1. Co (Fm-3m), point defect Sc_Co, 1 out of 27: AM05+SOC density of states N(E) averaged over approximately E_F ± 0.4 eV 1.137 states/eV per atom, maximum local spin moment 1.608 Bohr magnetons, largest absolute orbital contribution to an atom's magnetic moment 0.072 Bohr magnetons
2. S5Sn3Te3Zr (P3m1), point defect As_S (site 1 of 5), 1 out of 15: r²SCAN+SOC density of states N(E) averaged over approximately E_F ± 0.4 eV 0.228 states/eV per atom